Interstitial N in InAlP2 in P-4m2 was studied in HSE06, where its dNN(N–P) at q = +1 equals 1.58 Å, its dNN(N–P) at q = 0 equals 1.66 Å and its dNN(N–P) at q = -1 equals 1.71 Å.